Rh_2 supported on non-terminated Si(100) with a p(2×2) buckled-dimer structure, lowest form found, including any reaction with the surface by GGA-PBEsol (remark: the same calculation in r2SCAN+rVV10 missed its lab check; an atom lies within the surface; the lowest form lies wholly beneath the top layer; it reacts with the surface, and a lower structure may well be missing) -> energy gain per atom on clustering of isolated adatoms (positive if clustering is favorable) 0.40 eV, ΔE per atom relative to bulk metal -0.34 eV